Simulation summary

PtK3F7 (P4/mbm) by r2SCAN shifted to the HSE06 gap => static refractive index n(0) 1.53, ε_inf 2.34, refractive index n (λ = 589 nm) 1.54, long-wavelength Δn 0.016, birefringence value (Δn) at λ = 589 nm 0.016, νd 54
C6H15N3O10P2 (P2_1) by r2SCAN+rVV10 shifted to the HSE06 gap => static refractive index n(0) 1.60, ε_inf 2.55, refractive index n (λ = 589 nm) 1.61, long-wavelength Δn 0.151, birefringence value (Δn) at λ = 589 nm 0.161, νd 55
marcasite iron disulfide (Pnnm) by r2SCAN shifted to the HSE06 gap => static refractive index n(0) 3.42, ε_inf 11.7, refractive index n (λ = 589 nm) 3.77, long-wavelength Δn 0.282, birefringence value (Δn) at λ = 589 nm 0.358, direct absorption onset at α = 1 μm⁻¹ 2.91 eV; vs experiment: FeS2 (Pa-3): electronic permittivity = 21.32 (infrared reflectivity oscillator fit); FeS2 (pyrite type, Pa-3): refractive index = 2.5 (at 496 nm)
Cs2Te2O5 (Pbca) by r2SCAN shifted to the HSE06 gap => static refractive index n(0) 1.89, ε_inf 3.58, refractive index n (λ = 589 nm) 1.95, long-wavelength Δn 0.082, birefringence value (Δn) at λ = 589 nm 0.108, νd 20
AcRb3O3 (Imma) by r2SCAN+rVV10 shifted to the HSE06 gap => static refractive index n(0) 1.80, ε_inf 3.23, refractive index n (λ = 589 nm) 1.86, long-wavelength Δn 0.069, birefringence value (Δn) at λ = 589 nm 0.082, direct absorption onset at α = 1 μm⁻¹ 3.17 eV
PuLa3Tl4S8 (R-3m) by r2SCAN+rVV10 shifted to the HSE06 gap => static refractive index n(0) 2.38, ε_inf 5.67, refractive index n (λ = 589 nm) 2.48, long-wavelength Δn 0.022, birefringence value (Δn) at λ = 589 nm 0.031, direct absorption onset at α = 1 μm⁻¹ 2.97 eV
AcIBrF (R3m) by r2SCAN+rVV10 shifted to the HSE06 gap => static refractive index n(0) 1.93, ε_inf 3.72, refractive index n (λ = 589 nm) 1.97, long-wavelength Δn 0.025, birefringence value (Δn) at λ = 589 nm 0.028, νd 29
KAgY2F8 (Pmmm) by r2SCAN shifted to the HSE06 gap => static refractive index n(0) 1.52, ε_inf 2.31, refractive index n (λ = 589 nm) 1.53, long-wavelength Δn 0.004, birefringence value (Δn) at λ = 589 nm 0.004, νd 85
ReRb2Br4F2 (C2/m) by r2SCAN+rVV10 shifted to the HSE06 gap => static refractive index n(0) 1.81, ε_inf 3.29, refractive index n (λ = 589 nm) 1.87, long-wavelength Δn 0.209, birefringence value (Δn) at λ = 589 nm 0.253, νd 18
C6H7BrClN (P-1) by r2SCAN+rVV10 shifted to the HSE06 gap => static refractive index n(0) 1.79, ε_inf 3.22, refractive index n (λ = 589 nm) 1.84, long-wavelength Δn 0.334, birefringence value (Δn) at λ = 589 nm 0.373, νd 26
Rb3PrAc2Se6 (C2/m) by r2SCAN+rVV10 shifted to the HSE06 gap => static refractive index n(0) 2.19, ε_inf 4.81, refractive index n (λ = 589 nm) 2.32, long-wavelength Δn 0.105, birefringence value (Δn) at λ = 589 nm 0.140, νd 12
FrSbCl4 (C2/m) by r2SCAN+rVV10 shifted to the HSE06 gap => static refractive index n(0) 1.94, ε_inf 3.78, refractive index n (λ = 589 nm) 2.00, long-wavelength Δn 0.129, birefringence value (Δn) at λ = 589 nm 0.150, νd 22
Zn(AsF6)F (Imma) by r2SCAN shifted to the HSE06 gap => static refractive index n(0) 1.40, ε_inf 1.97, refractive index n (λ = 589 nm) 1.41, long-wavelength Δn 0.008, birefringence value (Δn) at λ = 589 nm 0.008, νd 90
HfTl4S4 (P-1) by r2SCAN+rVV10 shifted to the HSE06 gap => static refractive index n(0) 3.00, ε_inf 9.02, refractive index n (λ = 589 nm) 3.48, long-wavelength Δn 0.069, birefringence value (Δn) at λ = 589 nm 0.103, direct absorption onset at α = 1 μm⁻¹ 2.33 eV
Bi3AlSb2O11 (Pc) by r2SCAN shifted to the HSE06 gap => static refractive index n(0) 2.19, ε_inf 4.79, refractive index n (λ = 589 nm) 2.25, long-wavelength Δn 0.008, birefringence value (Δn) at λ = 589 nm 0.010, νd 28
PdTl2F5 (P4/mmm) by r2SCAN shifted to the HSE06 gap => static refractive index n(0) 1.98, ε_inf 3.93, refractive index n (λ = 589 nm) 2.19, long-wavelength Δn 0.602, birefringence value (Δn) at λ = 589 nm 1.041, direct absorption onset at α = 1 μm⁻¹ 3.01 eV
NiVO(PO4)2 (Pnma) by r2SCAN+U shifted to the HSE06 gap => static refractive index n(0) 2.13, ε_inf 4.54, refractive index n (λ = 589 nm) 2.25, long-wavelength Δn 0.364, birefringence value (Δn) at λ = 589 nm 0.559, direct absorption onset at α = 1 μm⁻¹ 1.34 eV
C5H6F6O2 (P1) by r2SCAN+rVV10 shifted to the HSE06 gap => static refractive index n(0) 1.47, ε_inf 2.17, refractive index n (λ = 589 nm) 1.48, long-wavelength Δn 0.038, birefringence value (Δn) at λ = 589 nm 0.039, νd 99
K2TbYSe4 (P2/m) by r2SCAN+rVV10 shifted to the HSE06 gap => static refractive index n(0) 2.28, ε_inf 5.18, refractive index n (λ = 589 nm) 2.42, long-wavelength Δn 0.121, birefringence value (Δn) at λ = 589 nm 0.167, direct absorption onset at α = 1 μm⁻¹ 3.50 eV
BaAg3F6 (Cmmm) by r2SCAN shifted to the HSE06 gap => static refractive index n(0) 1.96, ε_inf 3.83, refractive index n (λ = 589 nm) 1.01, long-wavelength Δn 0.226, birefringence value (Δn) at λ = 589 nm 0.459, direct absorption onset at α = 1 μm⁻¹ 1.42 eV
KAgCoBr4 (I-4) by r2SCAN+U+rVV10 shifted to the HSE06 gap => static refractive index n(0) 1.79, ε_inf 3.22, refractive index n (λ = 589 nm) 1.84, long-wavelength Δn 0.099, birefringence value (Δn) at λ = 589 nm 0.111, νd 25
CoY6Br10 (P-1) by r2SCAN+rVV10 shifted to the HSE06 gap => static refractive index n(0) 2.44, ε_inf 5.95, refractive index n (λ = 589 nm) 2.19, long-wavelength Δn 0.111, birefringence value (Δn) at λ = 589 nm 0.324, direct absorption onset at α = 1 μm⁻¹ 0.90 eV
Ni2CaO4 (P2/c) by r2SCAN+U shifted to the HSE06 gap => static refractive index n(0) 2.31, ε_inf 5.32, refractive index n (λ = 589 nm) 2.52, long-wavelength Δn 0.266, birefringence value (Δn) at λ = 589 nm 0.353, direct absorption onset at α = 1 μm⁻¹ 2.45 eV
Ti2Mg2SrO7 (Imm2) by r2SCAN shifted to the HSE06 gap => static refractive index n(0) 2.06, ε_inf 4.23, refractive index n (λ = 589 nm) 2.12, long-wavelength Δn 0.059, birefringence value (Δn) at λ = 589 nm 0.077, νd 25